First-principles data

Calculations on a vacancy–P defect pair (Vac_{C}–P_{Si}) in 3C-SiC (space group F4̄3m, no. 216) (ground-state configuration in each charge state) with DD-r2SCAN (remark: not checked against measurements) yield a (+/0) charge transition level above the VBM of 2.20 eV, a pressure coefficient of ε(+1/0) − E_V of 1 meV/GPa and a rate of change with pressure of E_C − E_T for the (+1/0) level of -3 meV/GPa.
With DD-r2SCAN, we obtain for Bi substituting for Ti (Bi_{Ti}) in anatase (TiO₂) (ground-state configuration in each charge state) (remark: not checked against measurements) a V_rel (q = -1, E_F = VBM) of 20.3 Å3, a relaxation volume of the defect with charge -1, electron chemical potential at the CBM of 20.5 Å3, a biaxial strain coefficient of the formation energy ((001) plane, tensile strain positive) in charge state -1, Fermi energy at the valence-band maximum of -220 meV/% and a strain derivative of the defect formation energy under uniaxial tension along [100], charge state -1, Fermi level at the VBM of -88 meV/%.
Calculations on w-GaN:Sc with Sc at 16.7% of cation sites (ε = 0% (biaxial), (0001) film, Ga₄₀Sc₈N₄₈ SQS supercell, collective wurtzite-to-wurtzite inversion via the layered-hexagonal geometry) with r2SCAN+rVV10 (remark: this method missed its lab check; real films switch at far lower fields) yield an intrinsic coercive field from the maximum slope of the switching path, forward of 35.4 MV/cm and a backward-switching intrinsic E_c, from the steepest gradient of the energy–polarization path of 35.6 MV/cm.
With harmonic transition-state theory on optB88-vdW//rev-vdW-DF2, we obtain for acac* + NH₃* → Hacac* + NH₂* on Rh(211) (Hacac: acetylacetone (enol), acac: acetylacetonate) (remark: the same calculation in rev-vdW-DF2 missed its lab check on barriers) a log10 of the reverse reaction rate per site in s⁻¹ at unit coverages and 300 °C of 4.8.
Calculations on OH overlayer on CoSi(100) with both Co and Si exposed (surface cell area 1.17 nm²) with rev-vdW-DF2 (remark: not checked against measurements; the surface itself rearranges; at best metastable in rev-vdW-DF2; lies above a mixture of thinner and denser layers in rev-vdW-DF2) yield an average formation energy per adsorbate at a coverage of 10.2 nm⁻², relative to gas-phase H₂O and H₂ of -0.59 eV.
With r2SCAN, we obtain for F on O's site next to Mg on Hf's site in monoclinic HfO2 (space group P21/c) (charge -1, on the O site with 3 Hf at 2.04 to 2.14 Å) (remark: such values missed their lab check, which had only other elements; the frozen core may make Hf's shifts 10 to 20% too large) an initial-state Hf 4f core-level shift ΔE_B with respect to the perfect crystal for the atom at 2.8 Å from the defect centre of -0.03 eV, an initial-state Hf 4f core-level shift ΔE_B with respect to the perfect crystal for the atom at 3.1 Å from the defect centre of 0.12 eV, an initial-state Hf 4f core-level shift ΔE_B with respect to the perfect crystal for the atom at 3.2 Å from the defect centre of -0.38 eV and an initial-state Hf 4f core-level shift ΔE_B with respect to the perfect crystal for the atom at 3.4 Å from the defect centre of -0.39 eV.
Calculations on the isolated neutral Zn–Ru diatomic system (lowest-energy state found, with respect to the isolated atoms) with scalar-relativistic ωB97M-V (remark: not checked against measurements) yield an E_int at R = 1.3 Å of 34.69 eV, an E_int at R = 1.4 Å of 22.54 eV, an E_int at R = 1.5 Å of 14.53 eV, an E_int at R = 1.6 Å of 8.998 eV, an E_int at R = 1.8 Å of 3.053 eV and an E_int at R = 2 Å of 0.620 eV.
Calculations on the (0001) I2 stacking fault in random hcp Ru₀.₈₃₃Mo₀.₁₆₇ (unsegregated) with PBEsol on r2SCAN geometries (remark: the same calculation in r2SCAN missed its lab check) yield a SFE of 543 mJ/m².
With PBE0-D3(BJ) on r2SCAN+rVV10 geometries, we obtain for the reaction Al-O + H2O → Al-OH + H-O of one molecule with one Al-O bond in amorphous-phase Al₂O₃ (one site selected for a low-lying transition state and product, d(Al–O) = 1.83 Å, ∠Al–O–Al = 118° and 148° involving this bond, attacked Al with 5 O neighbors, leaving O with 3 Al) (remark: barely checked against measurements; a learned potential made the glass; other bonds change too; probably about 0.2 eV too low, to judge by coupled cluster on molecules; the search is unsure in glasses with a metal; includes a lasting rearrangement of the glass) a reaction barrier measured from the free molecule and the empty glass of -0.88 eV.
Calculations on the reaction O-H* + Hf(NMe2)4 → O-Hf(NMe2)3* + HNMe2 (Hf(NMe2)4 = tetrakis(dimethylamido)hafnium) at a full inhibitor layer of methanesulfonic acid (bound by MeSO3H + OH* → CH3SO3* + H2O; 3.4 per nm²), less one molecule per cell, on a-SiO₂ slab with 4.1 surface OH per nm² (cell footprint 1.45 nm², gas pressure set to 10 Pa) with transition-state theory on optB88-vdW//r2SCAN+rVV10 (remark: not checked against measurements; an unconfirmed saddle; one patch of a glass that a learned potential made; the slab has a lower form; with estimated vibrations) yield a log k_b (base 10, backward reaction, s⁻¹) at 250 °C of 10.8 and a log10 of the reactive sticking coefficient at 250 °C of -0.6.
Calculations on an O atom (neighbours Ga at 1.89 Å (which has 4 O), In at 2.03 Å (4 O), Zn at 2.09 Å (4 O); 2.01 Å from the defect) at an O vacancy (charge 0; the missing O was bonded to 1 In, 2 Ga and 1 Zn; nearest metals Zn at 1.7 Å, Ga at 1.8 Å, Ga at 1.9 Å, In at 2.5 Å and Zn at 3.7 Å) in low-density a-InGaZnO₄ (ρ = 5.24 g/cm³) (1 eV broadening, energies calibrated against the measured ZnO peak) with r2SCAN with a full core hole (remark: such values missed their lab check; a learned potential made the glass) yield an E_onset (O K-edge, σ = 0.25 Mb) of 530.79 eV, an O K-edge absorption centroid position in the 528–548 eV window of 538.52 eV, a X-ray absorption peak energy E_p (O K edge, 1st of 3 peaks) of 532.3 eV, a hν at the 2nd of 3 O K-edge absorption maxima of 536.3 eV and an energy of the 3rd of 3 peaks in the O K-edge XAS spectrum of 538.6 eV.
Calculations on Si replacing one Ni atom at a depth of 0.7 Å in Ni-terminated δ-Ni₂Si(100) (c > a > b cell setting) with r2SCAN+rVV10 on rescaled rev-vdW-DF2 geometries (remark: the same calculation in rev-vdW-DF2 missed its lab check on pure metals; the clean slab may be magnetic) yield a Si-for-Ni substitutional energy E_subst (reference states: pure solid Si, pure ferromagnetic solid Ni) of 0.23 eV.
Calculations on the gas-phase reaction ZrPhCl3 → ZrCl3 + Ph with PBE0-D3(BJ) yield a Zr-L bond length in the reactant (L = leaving ligand, bound through C) of 2.168 angstrom, a total Wiberg-Mayer bond order to the leaving ligand of 0.89, a relaxed bond stiffness (inverse compliance) of the bond being cleaved of 214 N/m, a q_Bader(leaving ligand) in the reactant of -0.46 e and an electronic dissociation energy with fragments kept at their geometries in the reactant of 363 kJ mol⁻¹.
With optB88-vdW//rev-vdW-DF2, we obtain for H loss from adsorbed NHNH to give NHN* and H* on β-Mo₂N(001) with Mo/N termination (remark: the same calculation in rev-vdW-DF2 missed its lab check) an activation energy (E_a) relative to the adsorbed reactant state of 1.12 eV and a transition-state energy referenced to the vapor-phase reactant of -2.46 eV.
Calculations on the gas-phase reaction Si(OMe)4 → SiH(OMe)3 + HCHO with r2SCAN-D4//PBE0-D3(BJ) (remark: not checked against measurements) yield a reaction enthalpy ΔH_r at T = 298 K of 212.8 kJ mol⁻¹.
Calculations on WO₂Cl₂ + CH₄ → W(CH₃O)(OH)Cl₂ (addition, gas phase) with CCSD(T)//ωB97X-D3(BJ) (remark: not checked against measurements; strong spin-orbit coupling is left out) yield an enthalpy change of the reaction at 298 K of 239.0 kJ mol⁻¹.
Calculations on the fragmentation of surface-bound COH into surface-bound OH and a carbon adatom on the silicon-terminated (011) face of MnP-type RhSi (axes chosen so that b < a < c) with optB88-vdW//rev-vdW-DF2 (remark: the same calculation in rev-vdW-DF2 missed its lab check) yield an activation energy (E_a) relative to the adsorbed reactant state of 0.93 eV.
Calculations on a Zn atom (bonded to 4 O; 3.64 Å from the defect) at an O vacancy holding one H (charge -1; as H on metal; the missing O was bonded to 1 In, 1 Ga and 2 Zn; nearest metals Ga at 1.5 Å, Zn at 1.9 Å, Zn at 2.6 Å, In at 2.7 Å and Ga at 3.6 Å) in amorphous In-Ga-Zn-O (In:Ga:Zn = 1:3:2) with r2SCAN (remark: not checked against measurements; a learned potential made the glass; it may ionize in a larger cell; metals trap two of the electrons, and in HSE06 such forms are almost never as stable as charge +1; without the cell's charged background, about 0.2 eV higher per unit of positive charge; with the core hole its sign may differ) yield a Zn 1s binding energy shift in the initial-state approximation, relative to the Zn mean in the pristine film of 0.48 eV and a defect-induced initial-state shift in the Zn 1s binding energy of the same atom of 0.60 eV.
Calculations on an Al atom (in C4H10AlO; bonded to O and C, and to 2 Ru of the surface) of reacted AlMe2(OiPr) (split into C4H10AlO (on Al and Ru) and CH3 (on Ru)) on bare (110) face of RuAl (1.00 nm⁻² coverage) with PBEsol ΔSCF on r2SCAN+rVV10 geometries (remark: not checked against measurements; other products may be lower) yield a core-level Al 2p3/2 binding-energy shift (relative to Al bonded to O and 2 C in gaseous AlMe2(OiPr), after adding the adsorbate-free surface's work function) of -2.15 eV.
Calculations on Ru₅Si₃ (space group Pbam, no. 55) with RPBE//rev-vdW-DF2 (remark: not checked against measurements) yield a Gibbs free energy of formation at 200 °C (harmonic approximation) of -0.440 eV atom⁻¹, a Gibbs free energy of formation at 300 °C (harmonic approximation) of -0.443 eV atom⁻¹ and a Gibbs free energy of formation at 400 °C (harmonic approximation) of -0.446 eV atom⁻¹.
Calculations on TaN (space group P6̄m2, no. 187) (WC-type crystal, [1̄21̄0] shear loading on (101̄0), cell otherwise free to relax) with r2SCAN yield a stored elastic energy under 21% shear deformation of 330.3 meV per atom, a stored elastic energy under 24.5% shear deformation of 432.2 meV per atom, a stored elastic energy under 28% shear deformation of 538.6 meV per atom and a stored elastic energy under 31.5% shear deformation of 644.6 meV per atom.
Calculations on a Zn atom (bonded to 4 O; 3.08 Å from the defect) at an O vacancy holding one H (charge -1; as H on metal; the missing O was bonded to 2 In and 1 Zn; nearest metals In at 1.9 Å, Zn at 2.1 Å, In at 2.2 Å, In at 3.2 Å and Zn at 3.6 Å) in amorphous oxide of In and Zn in the atomic ratio 1:1 with LAK on r2SCAN geometries (remark: such values missed their lab check; a learned potential made the glass; the structure isn't a minimum in HSE06; it may ionize in a larger cell; metals trap two of the electrons, and in HSE06 such forms are almost never as stable as charge +1) yield a C_Q (e²qQ/h) of ⁶⁷Zn of 17.3 MHz.
Calculations on the band of the antisymmetric Si-Cl stretch of Cl bonded to Si (one mode per cell) at the reacting site after the step SiCl2(g) → SiCl2* (at the two atoms of one dimer (bare Ge and bare Ge)) on otherwise H-terminated Si(001)-2×1 (cell area 2.4 nm²) with rev-vdW-DF2 (remark: not checked against measurements; the product may have lower forms) yield an infrared intensity per cell for polarization perpendicular to the surface of 0.0 km/mol.
Calculations on the first intermediate in the aqueous cleavage of the Si-P bond of SiH2(OH)-PH2 (a cluster model of phosphorus-doped silicon) by OH⁻ (3 further explicit waters, etchant at 1 mol/L, associative path; at this point: adduct) with B3LYP-D4/C-PCM yield a Si–P(leaving group) distance of 2.477 angstrom.